HfAuZn₂ (Cmcm, orthorhombic) / r²SCAN / ε2 at 3 eV excluding the intraband (Drude) term 14 / ε2 at 5 eV excluding the intraband (Drude) term 10
Sr₂LaAl₂Sb₄ (C2/m, monoclinic) / r2SCAN+rVV10 / ε2 at 3 eV excluding the intraband (Drude) term 15 / ε2 at 5 eV excluding the intraband (Drude) term 9.5
Y₄Te₃S (Cmmm, orthorhombic) / r2SCAN+rVV10 / ε2 at 3 eV excluding the intraband (Drude) term 4.1 / ε2 at 5 eV excluding the intraband (Drude) term 8.2
HfPd₁₄Zn (P4/mmm, tetragonal) / r²SCAN / ε2 at 3 eV excluding the intraband (Drude) term 13 / ε2 at 5 eV excluding the intraband (Drude) term 5.9
AgAu₇Zn₂ (I4/mmm, tetragonal) / r²SCAN / ε2 at 3 eV excluding the intraband (Drude) term 6.0 / ε2 at 5 eV excluding the intraband (Drude) term 4.6
Zr₅Ge₂Te₂ (Cmce, orthorhombic) / r²SCAN / ε2 at 0.5 eV excluding the intraband (Drude) term 93 / ε2 at 0.75 eV excluding the intraband (Drude) term 44 / ε2 at 1 eV excluding the intraband (Drude) term 37 / ε2 at 1.25 eV excluding the intraband (Drude) term 30 / ε2 at 1.5 eV excluding the intraband (Drude) term 21 / ε2 at 2 eV excluding the intraband (Drude) term 15
ScHf₂NbN₄ (P2/m, monoclinic) / r²SCAN / ε2 at 0.5 eV excluding the intraband (Drude) term 8.4 / ε2 at 0.75 eV excluding the intraband (Drude) term 40 / ε2 at 1 eV excluding the intraband (Drude) term 21 / ε2 at 1.25 eV excluding the intraband (Drude) term 47 / ε2 at 1.5 eV excluding the intraband (Drude) term 19 / ε2 at 2 eV excluding the intraband (Drude) term 6.5
HfZr2O (Pnna) / r²SCAN / ε2 at 0.5 eV excluding the intraband (Drude) term 29 / ε2 at 0.75 eV excluding the intraband (Drude) term 25 / ε2 at 1 eV excluding the intraband (Drude) term 28 / ε2 at 1.25 eV excluding the intraband (Drude) term 28 / ε2 at 1.5 eV excluding the intraband (Drude) term 25 / ε2 at 2 eV excluding the intraband (Drude) term 20
Cr3Si-type V₃Pt / r²SCAN / ε2 at 0.5 eV excluding the intraband (Drude) term 114 / ε2 at 0.75 eV excluding the intraband (Drude) term 72 / ε2 at 1 eV excluding the intraband (Drude) term 52 / ε2 at 1.25 eV excluding the intraband (Drude) term 51 / ε2 at 1.5 eV excluding the intraband (Drude) term 53 / ε2 at 2 eV excluding the intraband (Drude) term 39
Mg₆PtGa (I4/mmm, tetragonal) / r²SCAN / ε2 at 3 eV excluding the intraband (Drude) term 6.7 / ε2 at 5 eV excluding the intraband (Drude) term 2.4
CoNiZn₂ (P4/mmm, tetragonal) / r²SCAN / ε2 at 3 eV excluding the intraband (Drude) term 11 / ε2 at 5 eV excluding the intraband (Drude) term 8.4
Rh₅In₄Ga (P4/mmm, tetragonal) / r²SCAN / ε2 at 3 eV excluding the intraband (Drude) term 11 / ε2 at 5 eV excluding the intraband (Drude) term 6.9